DFT results

| Crystal | Space group | System | Theory | Remark | Result | measured |
|---|---|---|---|---|---|---|
| ZrGa2Al3 | P-4m2 | - | DFT-PBEsol | - | cell volume per atom 18 A^3/atom | - |
| Na2MgSnTe4 | P2/m | - | DFT (r2SCAN) | - | cell volume per atom 30 A^3/atom | - |
| rhombohedral RaAl2Br6 | R3, No. 146 | - | r2SCAN+D3(BJ) | - | density 3.794 g cm⁻³; average nearest-neighbour interatomic distance 2.472 Å; unit-cell parameter a 7.115 Å; lattice parameter c 22.74 Å; average distance d_avg from Al to the 4 nearest atoms 2.408 Å | - |
| BeCd3Se2Te2 | Pmm2 | - | PET-OMat-S+D3(BJ) (machine-learned potential) | - | cell volume per atom 28 A^3/atom | - |
| RbSiH2 | C2 | - | hybrid DFT (HSE06) | - | calculated E_gap 2.9 eV | - |
| tetragonal RuPt2CuAl2 | P-4m2, No. 115 | - | DFT-PBEsol | - | mean density of states in a window of roughly ±0.2 eV centred on E_F 0.700 states/eV per atom; arithmetic mean of the Voigt and Reuss shear moduli 24.89 GPa; VRH Young's modulus 71.12 GPa; elastic modulus C11 194.5 GPa; elastic modulus C12 141.4 GPa; elastic modulus C13 155.3 GPa | - |
| InAl4P5 | I-4 | - | evGW0@r2SCAN | - | calculated smallest valence-to-conduction band gap at the same k-point 3.012 eV | - |
| tetragonal SrFePtP2 | I-4m2, No. 119 | - | vdW-DF3-opt2 | - | cell volume per atom 18 A^3/atom | - |
| cubic VGe | P213, No. 198 | - | HISS | - | cell volume per atom 14 A^3/atom | - |
| cubic Ge3N4 | I-43d, No. 220 | - | DFT (LDA) | - | formation enthalpy -0.3 eV atom⁻¹ | Ge3N4 (phase not stated): formation enthalpy -65.3 kJ/mol (298 K) |
| trigonal CsBaSbBr6 | P312, No. 149 | - | DFT (LDA) | doubtful: it relaxed to a cell whose proportions differ from the given one's by over 8% | K_0 13 GPa | - |
| BeAg2SnTe4 | I-42m | +0.75% shear strain between [100] and [001] | DFT (r2SCAN) | without LO-TO splitting | ω_max(Γ) 441 1/cm | - |
| trigonal CsInW2O8 | P-3m1, No. 164 | - | DFT (r2SCAN) | - | density 5.043 g cm⁻³; average nearest-neighbour interatomic distance 1.922 Å; unit-cell parameter a 5.900 Å; lattice parameter c 8.121 Å; mean distance between the cesium site and the 20 closest atoms 3.641 Å | - |
| orthorhombic Y4S3O4 | Amm2, No. 38 | - | DFT-PBEsol | - | lowest ω_opt(Γ) (< 0 if imaginary) 89.29 1/cm; ⟨ε_∞⟩ 6.409; direction-averaged n(0) 2.532 | - |
| trigonal MgNi3Ag2 | P-3m1, No. 164 | - | DFT-PBEsol | - | elastic modulus C33 279.0 GPa; elastic modulus C44 38.06 GPa; Poisson's ratio (Hill) 0.370; longitudinal wave velocity of the polycrystalline aggregate 4.753 km/s; polycrystalline transverse sound velocity 2.162 km/s; Debye temperature derived from elastic moduli 305.7 K | - |
| ZnSe | - | +3% uniaxial strain along [001], other dimensions held | DFT (r2SCAN) | - | average nearest-neighbour interatomic distance 2.478 Å; shortest Zn–X distance (X in the first shell) 2.478 Å; maximum distance from Zn to its first-shell neighbors 2.478 Å | - |
| Zr4CO3 | Pm-3m | - | DFT-PBEsol | - | cell volume per atom 12 A^3/atom | - |
| tetragonal SrGa2Bi | P4/mmm, No. 123 | on the lattice of SrSn2Bi | hybrid DFT (HSE06) | doubtful | average band velocity magnitude at E_F 6.840 10⁵ m/s | - |
| rhombohedral RuMn | R-3m, No. 166 | - | r2SCAN+rVV10 | not the ground state; doubtful | cell volume per atom 12 A^3/atom | - |
| monoclinic Zr2STe3 | Cm, No. 8 | - | HSE06+D3(BJ) | - | calculated E_gap 0.0 eV | - |
| In2AlGa2P4As | Cm | - | PBEsol+D3(BJ) | doubtful: it includes the strain energy of another functional's geometry | enthalpy of mixing ΔH_mix from the Imm2 end members In2Al3P4As and In2Ga3P4As -1.433 meV/atom | - |
| orthorhombic Ti2MoAl | Ama2, No. 40 | - | DFT (r2SCAN) | - | mean density of states in a window of roughly ±0.2 eV centred on E_F 1.279 states/eV per atom | - |
| hexagonal W3Ta2C5 | P-6m2, No. 187 | - | DFT-PBEsol | - | lowest ω_opt(Γ) (< 0 if imaginary) 80.68 1/cm; 300 K lattice-scattering resistivity in the basal plane 19.66 uOhm cm; 300 K lattice-scattering resistivity along c 103.4 uOhm cm; electron-phonon coupling parameter 0.455; conduction-electron mean free path at 300 K 4.842 nm | - |
| AgNiGaAl | P4mm | - | hybrid DFT (HSE06) | - | elastic modulus C13 99.86 GPa; elastic modulus C33 119.3 GPa; elastic modulus C44 45.66 GPa; Poisson's ratio (Hill) 0.341; longitudinal wave velocity of the polycrystalline aggregate 4.678 km/s; polycrystalline transverse sound velocity 2.297 km/s | - |